According to Buckingham (force field), rutile TiO2 (under uniaxial strain of +2% in the [100] direction) has a total energy per atom referenced to zero strain of 1.949 meV/atom and a σ_uniaxial (tensile > 0) of 3.128 GPa.
According to PW91, orthorhombic NiGe (under uniaxial strain of +0.8% in the [100] direction) has a density of states N(E) averaged over approximately E_F ± 0.2 eV of 0.269 states/eV per atom.